Q: What does optB88-vdW//rev-vdW-DF2 give for the reaction CH3CCHC(CH)O* → CH3CCHC(C)O* + H* on Mo(321) (remark: the same calculation in rev-vdW-DF2 missed its lab check)?
A: The reaction barrier measured from the adsorbed reactant is 0.37 eV.